one Li atom on free-standing pristine monolayer 1T-PtS2 | rev-vdW-DF2 on r²SCAN+rVV10 geometries (remark: the same calculation in r2SCAN+rVV10 missed its lab check) | binding strength at the deepest site, measured from the isolated atom (positive if bound): 2.11 eV | relative energy of the permeation transition state (reference: isolated atom): 0.42 eV
CuAl2 (I4/mcm), N-N pair (interstitial N), θ phase structure, 96-site supercell, 4.37 Å apart, sharing no host neighbours, each N beside 4 Al | RPBE on rescaled r²SCAN geometries (remark: not checked against measurements) | binding energy (positive for attraction): -0.032 eV
single Sb atom on freestanding single-vacancy (SV) graphene, one C atom removed | rev-vdW-DF2 on r²SCAN+rVV10 geometries (remark: the same calculation in r2SCAN+rVV10 missed its lab check) | binding strength at the deepest site, measured from the isolated atom (positive if bound): 5.20 eV | relative energy of the permeation transition state (reference: isolated atom): 0.43 eV | energy at the most stable site relative to an adatom on the pristine sheet: -5.02 eV | saddle-point energy for permeation through the sheet, relative to an adatom on the pristine sheet: 0.61 eV
one iridium atom on an unsupported hexagonal BN monolayer with a 21.8° tilt boundary of five- and seven-membered rings, with B-B bonds | RPBE on r²SCAN+rVV10 geometries (remark: the same calculation in r2SCAN+rVV10 missed its lab check) | binding strength at the deepest site, measured from the isolated atom (positive if bound): 2.92 eV | relative energy of the permeation transition state (reference: isolated atom): -0.26 eV | energy at the most stable site relative to an adatom on the pristine sheet: -2.69 eV | saddle-point energy for permeation through the sheet, relative to an adatom on the pristine sheet: -0.03 eV
one Al atom on a substrate-free 1T-HfSe2 single layer with an isolated Se vacancy in the upper atomic plane of Se | rev-vdW-DF2 on r²SCAN+rVV10 geometries (remark: the same calculation in r2SCAN+rVV10 missed its lab check) | binding strength at the deepest site, measured from the isolated atom (positive if bound): 2.45 eV | relative energy of the permeation transition state (reference: isolated atom): -0.88 eV | energy at the most stable site relative to an adatom on the pristine sheet: -0.07 eV | saddle-point energy for permeation through the sheet, relative to an adatom on the pristine sheet: 1.51 eV
one Rh atom on free-standing single-layer trigonal-prismatic (1H) MoS2 with one top-face S vacancy, at 2% biaxial tensile strain | HSE06+rVV10 on r²SCAN+rVV10 geometries (remark: the same calculation in r2SCAN+rVV10 missed its lab check) | binding strength at the deepest site, measured from the isolated atom (positive if bound): 4.69 eV | relative energy of the permeation transition state (reference: isolated atom): -1.46 eV | energy at the most stable site relative to an adatom on the pristine sheet: -1.94 eV | saddle-point energy for permeation through the sheet, relative to an adatom on the pristine sheet: 1.29 eV
single Ga atom on free-standing graphene with a C monovacancy whose 3 edge atoms are substituted by N | r²SCAN+rVV10 (remark: this method missed its lab check) | binding strength at the deepest site, measured from the isolated atom (positive if bound): 4.51 eV | relative energy of the permeation transition state (reference: isolated atom): -1.49 eV | most favourable site energy per Ga atom relative to bulk Ga: -1.48 eV | energy relative to bulk Ga at the transition state for passing through: 1.54 eV | energy at the most stable site relative to an adatom on the pristine sheet: -3.53 eV | saddle-point energy for permeation through the sheet, relative to an adatom on the pristine sheet: -0.51 eV
single Cu adatom on a free-standing pristine GaSe monolayer | HSE06+rVV10 on r²SCAN+rVV10 geometries (remark: the same calculation in r2SCAN+rVV10 missed its lab check) | binding strength at the deepest site, measured from the isolated atom (positive if bound): 1.41 eV | relative energy of the permeation transition state (reference: isolated atom): -0.34 eV
single Hf atom on freestanding monolayer 1H-TaS2 with a V_Ta defect | r²SCAN+rVV10 on rev-vdW-DF2 geometries (remark: this method missed its lab check; noisy, as this method makes the sheet falsely magnetic) | binding strength at the deepest site, measured from the isolated atom (positive if bound): 13.29 eV | relative energy of the permeation transition state (reference: isolated atom): -9.16 eV | energy at the most stable site relative to an adatom on the pristine sheet: -6.26 eV | saddle-point energy for permeation through the sheet, relative to an adatom on the pristine sheet: -2.14 eV
Hf adatom on free-standing graphene with a hexavacancy (one six-membered ring missing) whose 6 rim atoms are replaced by N | r²SCAN+rVV10 (remark: this method missed its lab check) | binding strength at the deepest site, measured from the isolated atom (positive if bound): 8.29 eV | most favourable site energy per Hf atom relative to bulk Hf: -1.60 eV | energy at the most stable site relative to an adatom on the pristine sheet: -6.65 eV
single Hf adatom on a free-standing pristine 1H-WS2 monolayer | rev-vdW-DF2 on r²SCAN+rVV10 geometries (remark: the same calculation in r2SCAN+rVV10 missed its lab check; a lower state that displaces an atom of the sheet isn't counted) | binding strength at the deepest site, measured from the isolated atom (positive if bound): 2.02 eV
single Cu adatom on a free-standing pristine GaS monolayer | rev-vdW-DF2 on r²SCAN+rVV10 geometries (remark: the same calculation in r2SCAN+rVV10 missed its lab check) | binding strength at the deepest site, measured from the isolated atom (positive if bound): 1.05 eV
single-atom Ni on a suspended graphene monolayer with a 21.8° misorientation tilt grain boundary built from pentagons and heptagons | rev-vdW-DF2 on r²SCAN+rVV10 geometries (remark: the same calculation in r2SCAN+rVV10 missed its lab check) | binding strength at the deepest site, measured from the isolated atom (positive if bound): 1.73 eV | relative energy of the permeation transition state (reference: isolated atom): 2.03 eV | energy at the most stable site relative to an adatom on the pristine sheet: -0.22 eV | saddle-point energy for permeation through the sheet, relative to an adatom on the pristine sheet: 3.54 eV
one Hf atom on free-standing monolayer 1H-MoSe2 with two Se vacancies, one in each face and as close as they can be | RPBE on r²SCAN+rVV10 geometries (remark: the same calculation in r2SCAN+rVV10 missed its lab check) | binding strength at the deepest site, measured from the isolated atom (positive if bound): 5.17 eV | relative energy of the permeation transition state (reference: isolated atom): -2.83 eV | energy at the most stable site relative to an adatom on the pristine sheet: -3.70 eV | saddle-point energy for permeation through the sheet, relative to an adatom on the pristine sheet: -1.36 eV
free-standing pristine h-BN monolayer with one Rh adatom | r²SCAN+rVV10 (remark: this method missed its lab check) | binding strength at the deepest site, measured from the isolated atom (positive if bound): 1.00 eV | relative energy of the permeation transition state (reference: isolated atom): 4.73 eV | most favourable site energy per Rh atom relative to bulk Rh: 4.79 eV | energy relative to bulk Rh at the transition state for passing through: 10.52 eV
Mo (molybdenum) (Im-3m), F-O complex (off-center substitutional F at the Mo site, interstitial O), 108-site supercell, F–O distance 2.43 Å, no shared host neighbors, F coordinated by 5 Mo and O by 5 Mo | RPBE on rescaled r²SCAN geometries (remark: not checked against measurements; may include binding to the vacancy beside F; the interaction reaches far, so further shells and periodic images may matter) | binding energy (positive for attraction): 2.461 eV